Computed values

When the elementary step CH3OH* → CH2OH* + H* on the Ru/Si-terminated (110) surface of RuSi in the CsCl structure type is calculated with harmonic transition-state theory on RPBE//rev-vdW-DF2, the base-10 logarithm of the forward reaction rate constant in s⁻¹ at 200 °C is 1.5, the base-10 logarithm of the forward reaction rate constant in s⁻¹ at 300 °C is 3.5, the base-10 logarithm of the forward reaction rate constant in s⁻¹ at 400 °C is 4.9, the log10 of the backward rate constant in site⁻¹ s⁻¹ at 300 °C and unit coverages is 9.7 and the log10 of the reaction probability per incident gas molecule at 300 °C is -12.9.
When CH3CH2CHC adsorbed on Co/Si-terminated CoSi(100) is calculated with rev-vdW-DF2, the net Bader charge of the adsorbate is -1.06 e, the adsorbate-induced work function change, one adsorbate per 1.17 nm² is -0.28 eV and the highest harmonic wavenumber of the adsorbate is 3011 1/cm.